DFT results

SnGe5N8 (I-4), neutral Ge vacancy (site 2 of 2), 28-atom cell, from the pure elements | r2SCAN | formation energy: 7.25 eV
CaIrO3-type sodium zinc fluoride, neutral vacant Na site, 30-atom supercell, elemental reference states | HSE06 (remark: doubtful: it includes the strain energy of another functional's geometry) | formation energy: 6.88 eV
CoAuIn (P3m1), (11-20) surface, 8.9 Å film | r2SCAN | work function: 4.45 eV
Ti₂Ta₂AlC₃ (P3m1) | PBEsol | density of states within about 0.4 eV of the Fermi level: 0.283 states/eV per atom | shear modulus (Hill average): 159.9 GPa | Young's modulus (Hill average): 384.3 GPa | elastic constant C11: 442.9 GPa | elastic constant C12: 112.1 GPa | elastic constant C13: 116.2 GPa
TaW3SSe7 (Cm), neutral Se vacancy (site 6 of 7), 24-atom cell | rVV10 | density of states within about 0.4 eV of the Fermi level: 0.378 states/eV per atom
CrPd₄Au₄ (100) surface (I4/mmm), 8.4 Å slab | r2SCAN (remark: not the ground state) | mean distance to the nearest neighbour: 2.748 Å | distance between the film's outermost nuclei: 7.057 Å | shortest distance between two atoms: 2.719 Å
Ag₅Al₆ (C2/m) | EAM (force field) (remark: without LO-TO splitting) | highest zone-center phonon frequency: 287 cm-1
Au5Cu (P-62m), (10-10) surface, 8.5 Å film | WC | work function: 5.11 eV
Y₃ScAl₄ (110) surface (P4/mmm), 4.9 Å slab | PBEsol | work function: 3.18 eV
VRh6Ga (P4/mmm), Ir substituting for Rh (next to 8 Rh and 4 V), 1 in 24 | r2SCAN+rVV10 | density of states within about 0.4 eV of the Fermi level: 0.814 states/eV per atom
ordered CdSe₀.₂Te₀.₈ (100) surface (Imm2), 9.1 Å slab | PBEsol+D3 | electron affinity: 3.81 eV
Ta₇VC₈ (P1̄), B on the C site (site 4 of 4), 1 out of 16 | r2SCAN+SOC | density of states within about 0.4 eV of the Fermi level: 0.335 states/eV per atom
Mg₄NiO₅ (C2/m) | HSE06 | theoretical band gap: 5.27 eV
Mg₄Au₃Ga (P4/mmm), Si on the Ga site, 1 out of 4 | HSE06 | density of states within about 0.4 eV of the Fermi level: 0.269 states/eV per atom
Si₅C₇ (Pmm2), Bi on the Si site (site 4 of 5), 1 out of 20 | PBEsol | density of states within about 0.4 eV of the Fermi level: 0.143 states/eV per atom
ordered Hf₀.₅Ti₁.₅N₂Se (Cm) | PET-OMat-S (machine-learned potential) | shear modulus (Hill average): 76.94 GPa | Young's modulus (Hill average): 195.8 GPa | highest zone-centre vibration of the computed cell: 666.1 cm⁻¹ | energy of mixing from Ti2N2Se and Hf2N2Se in the P-3m1 structure: 15.61 meV/atom | Poisson's ratio (Hill average): 0.273 | longitudinal speed of sound in a polycrystal: 6.141 km/s